{"compound": "CdMnSSe", "space_group": "Pmm2", "system": "moments aligned ferromagnetically", "method": "r2SCAN meta-GGA", "largest spin moment on one atom [μB]": 4.328}